First-principles data

Task: estimate the DFT (PBEsol) result for the (100) surface of VO2 (space group P-1) (4.6 Å film).
Answer: electron affinity (EA) 4.58 eV

Q: What does r²SCAN+D3(BJ)+SOC give for 1T-vanadium(II) bromide (remark: not the ground state)?
A: The total magnetic moment per atom is 1.00 Bohr magnetons per atom.

Task: estimate the HSE06 hybrid DFT result for a neutral Cu interstitial in Al$_{2}$AsGaN$_{2}$ (space group P1) (24-atom cell, μ$_{i}$ = μ$_{i}$(pure element)) (remark: doubtful: it includes the strain energy of another functional's geometry).
Answer: energy of formation 2.28 eV

Task: estimate the HSEsol result for a W-on-Si substitution in orthorhombic silicon disulfide (space group Ibam) (1 in every 16 substituted).
Answer: calculated widest DOS gap near the Fermi level E$_{F}$ 1.531 eV and calculated energy gap between occupied and unoccupied states 1.450 eV

Task: estimate the SevenNet-l3i5+D3(BJ) (machine-learned potential) result for Rb<sub>3</sub>KGa<sub>4</sub>H<sub>4</sub> (space group Pm).
Answer: formation energy -0.23 eV/atom

Q: What does r²SCAN+rVV10 give for a Ni$_{6}$W$_{7}$(10$\bar{1}$1) slab (space group R$\bar{3}$m) (4.1 Å slab)?
A: The work function is 4.73 eV.

Task: estimate the HSE06 hybrid DFT result for the (110) surface of Mg2Cr2O7 (space group C2/m) (9.9 Å film).
Answer: ionisation energy 6.06 eV

Task: estimate the r2SCAN meta-GGA result for a Ga-on-Si substitution (site 2 of 2) in GeN$_{4}$Si$_{2}$ (space group P2$_{1}$/m) (doped with 25% gallium).
Answer: a-axis length 7.893 Å, lattice parameter b 2.996 Å, lattice parameter c 7.919 Å, avg. dopant–NN distance (4 neighbors) 1.867 Å and change in cell volume per atom 4.958 %

Task: estimate the r2SCAN meta-GGA result for Sn substituting for Si (site 2 of 2) in WTiSi2C4 (space group P3m1) (12.5% Sn).
Answer: a-axis length 3.193 Å, lattice parameter c 10.87 Å, avg. dopant–NN distance (4 neighbors) 2.125 Å and change in cell volume per atom 2.724 %

Task: estimate the HSE06 hybrid DFT result for Ga substituting for Sn in Pd2CuSn (space group P4/mmm) (1 in 8).
Answer: density of states N(E) averaged over approximately E$_{F}$ ± 0.4 eV 0.369 states/eV per atom

Q: What does DFT (PBEsol) give for a Ca$_{2}$H$_{6}$Ru(111) slab (space group Fm$\bar{3}$m) (4.1 Å slab)?
A: The calculated minimum vertical band gap is 2.641 eV.

Task: estimate the SOGGA result for InSnBi (space group I4mm).
Answer: density of states N(E) averaged over approximately E$_{F}$ ± 0.2 eV 0.529 states/eV per atom and Fermi-surface average of v$_{F}$ 10.34 10⁵ m/s

Q: What does DFT (PBEsol) give for an AsGa$_{3}$In$_{2}$Sb$_{4}$(010) slab (space group Imm2) (4.4 Å slab)?
A: The calculated band gap is 0.47 eV.

Q: What does DFT-LDA give for a Mn-on-Ge substitution in Ni$_{2}$Ge (dinickel germanide) (space group P6$_{3}$/mmc) (doped with 25% manganese)?
A: The density of states N(E) averaged over approximately E$_{F}$ ± 0.4 eV is 0.695 states/eV per atom, the spin polarization near the Fermi level is 2.16 %, the total spin moment per cell is 3.998 Bohr magnetons and the maximum spin magnetic moment on a single atom is 2.945 Bohr magnetons.

Q: What does DFT (PBEsol) give for Co$_{3}$Ir$_{2}$Pt (space group P4/mmm)?
A: The V/N is 12.4 Å3/atom.

Q: What does DFT (PBEsol) give for neutral antisite Sb on the In sublattice (site 3 of 3) in In<sub>2</sub>GaAlSb<sub>4</sub> (space group #115) (32 atoms/cell) (remark: doubtful)?
A: The total spin moment per cell is 0.124 Bohr magnetons and the maximum spin magnetic moment on a single atom is 0.010 Bohr magnetons.

Q: What does SG4 give for Al substituting for Ge (next to 2 Ge, 5 Hf and 4 Mo) in Hf5Mo5Ge6 (space group P321) (1 in 12) (remark: doubtful: it includes the strain energy of another functional's geometry)?
A: The substitution energy E$_{sub}$ is 0.75 eV.

Q: What does DFT (PBEsol) give for a neutral vacant Se site (next to 3 Cr and 1 Cu) in Cr$_{5}$CuSe$_{8}$ (space group I$\bar{4}$m2) (28-atom cell, μ$_{i}$ = μ$_{i}$(pure element))?
A: The energy of formation is 2.73 eV.

Task: estimate the SevenNet-l3i5 (machine-learned potential) result for a N-on-O substitution (site 8 of 9) in Al$_{2}$O$_{3}$ (aluminium oxide) (space group Pm) (1 in every 18 substituted).
Answer: substitution energy E$_{sub}$ 5.53 eV

Q: What does DFT (PBEsol) give for a neutral vacant Br site in Br$_{6}$Fr$_{2}$Pd (space group Fm$\bar{3}$m) (36-atom host supercell) (remark: doubtful)?
A: The calculated widest DOS gap near the Fermi level E$_{F}$ is 0.230 eV.

Q: What does PBEsol+D3(BJ) give for L12 AuCu3 (space group Pm-3m)?
A: The density of states N(E) averaged over approximately E$_{F}$ ± 0.4 eV is 0.296 states/eV per atom.

Task: estimate the HSE06 hybrid DFT result for the (110) facet of BaSiF$_{6}$ (barium silicofluoride) (space group Fm$\bar{3}$m) (6.0 Å slab).
Answer: calculated band gap 7.47 eV

Task: estimate the r2SCAN meta-GGA result for Ca5Cu2Cd (space group Fmmm).
Answer: a-axis length 11.15 Å, lattice parameter b 11.18 Å and lattice parameter c 14.73 Å

Task: estimate the DFT (PBEsol) result for neutral Co on the Pd site in CoNi$_{2}$Pd (space group Cm) (36-atom host supercell) (remark: doubtful).
Answer: total spin moment per cell 31.44 Bohr magnetons